formula, symmetry, theory, remark, magnetic moment [μB per atom]
NaPd3H, Pm-3m, r²SCAN+rVV10, -, 0.00
Ti5Nb5Ge6, "P-6, #174", r²SCAN, the magnetic order is undecided, 0.00
Zr3N4, P21/m, r²SCAN, -, 0.00
tetragonal CsHF2, -, r²SCAN+rVV10, -, 0.00
Y4MgNi2In, Amm2, r²SCAN, the magnetic order is undecided, 0.00
PdO2, "P-3m1, #164", rev-vdW-DF2, -, 0.00
Ba(OH)2, "P-3m1, #164", r²SCAN, -, 0.00
L12 LaPd3, -, GGA-PBE, -, 0.00